First-principles data

With PBEsol, we obtain for LaPtSi2 (space group Cmcm) an electronic DOS in a window of about ±0.4 eV centered on the Fermi energy of 0.361 states/eV per atom. With PBEsol, we obtain for CoPd3 (space group P4/mmm) a cell parameter a of 2.695 Å and a unit cell dimension c of 7.516 Å. With r²SCAN, we obtain for the (0001) face of Mo4V (space group R-3m) (13.4 Å thick layer) an average nearest-neighbor distance of 2.596 Å, a slab thickness between the outermost nuclei of 12.16 Å and a minimum interatomic distance of 2.440 Å. Calculations on O6SnSr2Ti (space group Fm-3m) with mBEEF (remark: doubtful: the cell and its end members may not have kept one structure) yield a ΔH_mix relative to SrTiO3 (Pm-3m) and SrSnO3 (Pm-3m) of -1.552 meV per atom. With PBEsol, we obtain for WCr2 (space group I4/mmm) an electronic DOS in a window of about ±0.2 eV centered on the Fermi energy of 0.641 states/eV per atom and a ⟨v_F⟩ of 5.023 10⁵ m/s. Calculations on a Be-on-Ga substitution (site 2 of 2) in CaGa4O7 (space group C2/c) (1/8 substitution) with MACE-MPA-0 (machine-learned potential) yield a substitutional energy of 0.1 eV. Calculations on the (11-20) face of AsCdInS (space group R3m) (6.3 Å thick layer) with LDA (remark: doubtful: it includes the strain energy of another functional's geometry) yield a surface energy of 0.6 J/m2. With LDA, we obtain for SrPtZn (space group P4/nmm) an electronic DOS in a window of about ±0.4 eV centered on the Fermi energy of 0.376 states/eV per atom. With r²SCAN, we obtain for the (11-20) face of CaIn2Pt4Y (space group P-6m2) (6.8 Å thick layer) a surface energy of 1.2 J/m2. Calculations on AuCa4Ir4Ru3 (space group P2/m) with PET-OMat-S (machine-learned potential) yield a bulk modulus K of 137 GPa. With r²SCAN, we obtain for the (100) surface of Mg6RhAg (space group I4/mmm) (9.1 Å film) a surface energy of 1.0 J/m2. Calculations on Pb substituting for Ag in Ag2IrF6 (space group P-31m) (25% Pb) with PBEsol yield an electronic DOS in a window of about ±0.4 eV centered on the Fermi energy of 0.708 states/eV per atom, a DOS spin polarization near E_F of -22.98 %, a net μ_spin per cell of 0.993 μB and a maximum site-projected spin moment of 0.271 μB. With PBEsol, we obtain for a Zr-on-Al substitution in NiAs-type AlAs (space group P63/mmc) (1/18 substitution) (remark: doubtful) an electronic DOS in a window of about ±0.4 eV centered on the Fermi energy of 0.195 states/eV per atom. Calculations on neutral Ni on the P site in MnNi5P (space group P4/mmm) (28 atoms per supercell) with r2SCAN+rVV10 yield an electronic DOS in a window of about ±0.4 eV centered on the Fermi energy of 0.743 states/eV per atom, a DOS spin polarization near E_F of -21.93 %, a net μ_spin per cell of 21.23 μB and a maximum site-projected spin moment of 3.675 μB. With r2SCAN+rVV10, we obtain for a Ba-on-Sr substitution in NiP3Sr2Zn2 (space group P63/mmc) (1/12 substitution) a substitutional energy of 0.3 eV. Calculations on a Sn-on-Ti substitution (site 2 of 3) in Ga2N2TaTi3 (space group P3m1) (1/12 substitution) with r²SCAN yield a substitutional energy of 4.6 eV. With HSE06, we obtain for a neutral Sn vacancy defect (next to 4 S and 2 Te) in Pb3S3Sn2Te2 (space group Cm) (30 atoms per supercell) (remark: doubtful) a calculated max. energy gap near E_F of 0.506 eV. Calculations on the (010) face of AlB2CoMn (space group Amm2) (7.2 Å thick layer) with SevenNet-l3i5 (machine-learned potential) yield a surface energy of 2.7 J/m2. Calculations on neutral Te on the Sc site (next to 3 As and 3 Te) in As2Sc3Te (space group P63/mmc) (48 atoms per supercell) with r2SCAN+D3(BJ)+SOC yield an electronic DOS in a window of about ±0.4 eV centered on the Fermi energy of 0.332 states/eV per atom. With PBEsol, we obtain for Bi2O5Si (space group Cmc21) a strong-absorption onset (α = 10 μm⁻¹) of 4.241 eV, a power reflection coefficient at 589 nm of 17.22 %, a RI at 589 nm of 2.419, an extinction coefficient at 589 nm of 0.000, a RI at 193 nm of 2.547 and an extinction coefficient at 193 nm of 1.464. With SCAN+rVV10, we obtain for an As-on-Ge substitution (site 1 of 2) in GeNi2 (space group P-62m) (1/9 substitution) an electronic DOS in a window of about ±0.4 eV centered on the Fermi energy of 0.353 states/eV per atom. With LDA, we obtain for the (110) face of Al3Sc5 (space group P4/mmm) (4.4 Å thick layer) a work function Φ of 2.9 eV. Calculations on the (11-20) face of C2S2Ti3Zr (space group P3m1) (8.1 Å thick layer) with MS-B86bl yield a work function Φ of 3.3 eV. Calculations on Al3CoHf3Ni2 (space group P-62m) with PBEsol yield a calculated band gap of 0.0 eV. With r²SCAN, we obtain for a neutral Ni vacancy defect in NiRu2W (space group P4/mmm) (32-atom supercell, referenced to the pure elements) an E_form of 3.0 eV. With PBEsol, we obtain for BeCd4MgS3Te3 (space group Cm) a cell volume per atom of 27 Å3/atom. Calculations on an Ir-on-Rh substitution in a sheet of RhS3Sb (1/8 substitution) with optB86b-vdW yield an EA of 4.9 eV. With r²SCAN, we obtain for the (100) face of CaNiSb2 (space group P4/nmm) (10.8 Å thick layer) a work function Φ of 4.2 eV. Calculations on Cr12Ga2Sn (space group I4/m) with PBEsol yield a stiffness matrix element C33 of 400.0 GPa, a stiffness matrix element C44 of 132.5 GPa, a max. Γ phonon freq. (computed cell) of 355.7 1/cm, a ΔH_mix relative to Cr4Sn (I4/m) and Cr4Ga (I4/m) of 1.464 meV per atom, a Hill-averaged Poisson ratio of 0.282 and an aggregate compressional wave velocity V_P of 7.000 km/s. Calculations on an Al-on-Ga substitution (5-fold site) in AgCa2Ga3Pt4 (space group P-4m2) (1/12 substitution) with LDA yield an electronic DOS in a window of about ±0.4 eV centered on the Fermi energy of 0.367 states/eV per atom. Calculations on a neutral O vacancy defect in HIOSr (space group C2/m) (32 atoms per supercell) with PBEsol yield an average outward displacement of the defect's nearest neighbors of -1.112 Å and a largest host-atom relaxation distance of 1.112 Å. Calculations on a Ni-on-Ge substitution in GeHf2 (space group I4/mcm) (1/8 substitution) with r²SCAN yield a substitutional energy of 1.6 eV.